1. In3PbAl8 (#164): LDA (remark: doubtful: the cell and its end members may not have kept one structure) ΔH_mix relative to InAl2 (P-3m1) and PbAl2 (P-3m1) 8.007 meV atom⁻¹
2. InPb3Al8 (#164): PBE (remark: doubtful: the cell and its end members may not have kept one structure) ΔH_mix relative to InAl2 (P-3m1) and PbAl2 (P-3m1) 6.875 meV atom⁻¹